Calculated properties

A (10-10) slab of hexagonal TiPo (space group P63/mmc) (9.7 Å film) was studied in r²SCAN+SOC (remark: doubtful: it includes the strain energy of another functional's geometry), where its E_surf equals 0.46 J/m^2.
A (10-11) slab of rhombohedral Mo3N2 (space group R-3m) (7.3 Å film) was studied in HSE06 hybrid DFT (remark: doubtful: it includes the strain energy of another functional's geometry), where its E_surf equals 2.83 J/m^2.
The (110) surface of SnS2 (space group I-42d) (8.1 Å film) was studied in DFT (PBEsol), where its E_surf equals 0.59 J/m^2.
Within r2SCAN meta-GGA, a (0001) slab of trigonal Co9MoTa2 (space group P-3m1) (18.6 Å film) is found to have an E_surf of 2.98 J/m^2.
Within HSE06 hybrid DFT, a (101) slab of tetragonal Sc2Sr2BaO6 (space group I4/mmm) (8.0 Å film) is found to have an E_surf of 0.66 J/m^2.
Within SevenNet-l3i5 (machine-learned potential), the (010) surface of Pb3CdSeTe3 (space group Cm) (4.4 Å film) is found to have an E_surf of 0.11 J/m^2.
Within BLYP, a (10-10) slab of rhombohedral ordered Sn0.25Ge0.75 (space group R-3) (9.0 Å film) (remark: doubtful: it includes the strain energy of another functional's geometry) is found to have an E_surf of 0.27 J/m^2.
Within r2SCAN meta-GGA, the (11-20) surface of BaCaNi4Ge2 (space group P-6m2) (8.1 Å film) is found to have an E_surf of 1.19 J/m^2.
Within MACE-MPA-0 (machine-learned potential), the (10-10) surface of MnNi3Zn2 (space group P-3m1) (3.5 Å film) is found to have an E_surf of 1.74 J/m^2.
Within SCAN+rVV10, a (101) slab of tetragonal GaCa5 (space group P4/mmm) (10.9 Å film) (remark: doubtful: it includes the strain energy of another functional's geometry) is found to have an E_surf of 0.74 J/m^2.
Within DFT (PBEsol), a (100) slab of monoclinic FeCr4 (space group C2/m) (11.5 Å film) is found to have an E_surf of 4.02 J/m^2.
A (110) slab of tetragonal ZnNi4Sc5 (space group P4/mmm) (4.5 Å film) was studied in HSE06 hybrid DFT (remark: doubtful: it includes the strain energy of another functional's geometry), where its E_surf equals 1.28 J/m^2.
Within HISS, a (100) slab of orthorhombic AlBP2 (space group Pmn21) (5.2 Å film) (remark: doubtful: it includes the strain energy of another functional's geometry) is found to have an E_surf of 0.96 J/m^2.
Within HSE06 hybrid DFT, a (001) slab of tetragonal Rh2Ta (space group I41/amd) (6.0 Å film) (remark: doubtful: it includes the strain energy of another functional's geometry) is found to have an E_surf of 2.86 J/m^2.
A (010) slab of monoclinic Al5P2As2Sb (space group Cm) (8.0 Å film) was studied in DFT (PBEsol), where its E_surf equals 0.78 J/m^2.
A (100) slab of tetragonal MnCaAsH (space group P4/nmm) (7.6 Å film) was studied in DFT-LDA (remark: doubtful: it includes the strain energy of another functional's geometry), where its E_surf equals 1.43 J/m^2.
The (110) surface of BaSrIn (space group F-43m) (14.4 Å film) was studied in r²SCAN+SOC (remark: doubtful: it includes the strain energy of another functional's geometry), where its E_surf equals 0.45 J/m^2.
Within DFT (PBEsol), a (010) slab of orthorhombic cobalt arsenide sulfide (space group Pmn21) (9.1 Å film) is found to have an E_surf of 1.93 J/m^2.
A (110) slab of half-Heusler SnPtSc (11.2 Å film) was studied in BEEF-vdW, where its E_surf equals 1.17 J/m^2.
Within BEEF-vdW, the (11-20) surface of RaCd2P2 (space group P-3m1) (8.8 Å film) (remark: doubtful: it includes the strain energy of another functional's geometry) is found to have an E_surf of 0.58 J/m^2.
Within MS1, a (0001) slab of hexagonal LaH3O3 (9.5 Å film) is found to have an E_surf of 0.55 J/m^2.
A (010) slab of orthorhombic AISe (12.8 Å film) was studied in optB86b-vdW (remark: doubtful: it includes the strain energy of another functional's geometry), where its E_surf equals 0.40 J/m^2.
Within HSE06 hybrid DFT, the (110) surface of BaYNO (space group Pca21) (10.9 Å film) is found to have an E_surf of 0.65 J/m^2.
The (100) surface of ScRhCuSi2 (space group I-4m2) (7.7 Å film) was studied in HSE06 hybrid DFT (remark: doubtful: it includes the strain energy of another functional's geometry), where its E_surf equals 1.79 J/m^2.
Within HSE06 hybrid DFT, the (10-10) surface of Hf4CN3 (space group P-3m1) (8.2 Å film) (remark: doubtful: it includes the strain energy of another functional's geometry) is found to have an E_surf of 2.44 J/m^2.
A (10-10) slab of hexagonal Ga5Ba (space group P6/mmm) (7.9 Å film) was studied in MACE-MPA-0 (machine-learned potential), where its E_surf equals 0.52 J/m^2.
Within DFT (PBEsol), a (010) slab of monoclinic AgRhSr4 (space group C2/c) (14.4 Å film) is found to have an E_surf of 0.41 J/m^2.
Within HSE06 hybrid DFT, a (110) slab of monoclinic AgCaSr (space group C2/m) (16.1 Å film) (remark: doubtful: it includes the strain energy of another functional's geometry) is found to have an E_surf of 0.56 J/m^2.
Within PET-OMAD-S (machine-learned potential), the (001) surface of Pd5AuIn6 (space group P2/m) (7.0 Å film) (remark: doubtful) is found to have an E_surf of 0.83 J/m^2.
The (100) surface of Nb4Pt (space group Fmmm) (6.9 Å film) was studied in r2SCAN meta-GGA, where its E_surf equals 2.64 J/m^2.
A (100) slab of tetragonal Rh2LaSi2N (space group I4/mmm) (4.0 Å film) was studied in r2SCAN meta-GGA, where its E_surf equals 1.71 J/m^2.
A (11-20) slab of trigonal CuCoHf2Ge2 (space group P3m1) (6.1 Å film) was studied in PET-OMat-S (machine-learned potential), where its E_surf equals 1.78 J/m^2.